Computed values

Formula & Symmetry & Method & Remark & Result \\
\hline
NaKRbP & P6$_{3}$mc, #186 & GGA-PBEsol & - & second-order elastic constant C$_{13}$ 10.29 GPa; second-order elastic constant C$_{33}$ 21.89 GPa; second-order elastic constant C$_{44}$ 10.17 GPa; Poisson's ratio from the Hill-averaged bulk and shear moduli 0.252; aggregate compressional wave velocity V$_{P}$ 3.596 km s⁻¹; polycrystalline shear wave velocity 2.070 km s⁻¹ \\
GaLaSe$_{2}$ & R$\bar{3}$m, #166 & GGA-PBEsol & - & ε(0) 25.0 \\
Cd$_{4}$Se$_{3}$S & P$\bar{4}$3m, #215 & PET-OMAD-S+D3(BJ) (machine-learned potential) & - & atomic volume 26.4 Å³ per atom \\
Ta$_{4}$Ti$_{3}$HfGe$_{4}$ & I4mm, #107 & GGA-PBEsol & - & atomic volume 17.0 Å³ per atom \\
InCuSSe & I2$_{1}$2$_{1}$2$_{1}$, #24 & SevenNet-0 (machine-learned potential) & - & E$_{f}$ -0.47 eV per atom \\
AuK$_{2}$F & R$\bar{3}$m, #166 & SevenNet-l3i5 (machine-learned potential) & - & E$_{f}$ -1.45 eV per atom \\
Zn$_{2}$LiNaI$_{6}$ & Cm, #8 & r²SCAN & - & average nearest-neighbor distance at the 4-coordinate Zn site 2.639 Å \\
B$_{4}$P$_{2}$AsSb & Amm2, #38 & PET-OMat-S (machine-learned potential) & without LO-TO splitting & ω$_{max}$(Γ) 736 cm^-1 \\